DFT results

G0W0 from PBEsol gives Ca4S3 (R-3m, no. 166) (start: PBEsol) a G0W0 quasiparticle weight at the Fermi level (PBEsol starting point) of 0.613, a G0W0 band narrowing at the Fermi level (PBEsol starting point) of -30 % and a G0W0 occupied bandwidth (PBEsol starting point) of 2.22 eV.
G0W0 from PBEsol gives HgO (Pm-3m) (start: PBEsol) a G0W0 quasiparticle weight at the Fermi level (PBEsol starting point) of 0.603, a G0W0 band narrowing at the Fermi level (PBEsol starting point) of -7 % and a G0W0 occupied bandwidth (PBEsol starting point) of 8.15 eV.
G0W0 from PBEsol predicts that Ba5Br4Ge (I4/m, no. 87) (start: PBEsol) has a G0W0 quasiparticle weight at the Fermi level (PBEsol starting point) of 0.65, a G0W0 band narrowing at the Fermi level (PBEsol starting point) of -9 % and a G0W0 occupied bandwidth (PBEsol starting point) of 1.81 eV.